Calculated properties

r2SCAN predicts that tetragonal DyRuAsO (No. 129) (fixed LaRuAsO cell) has a magnetic moment per atom of 1.20 Bohr magnetons per atom.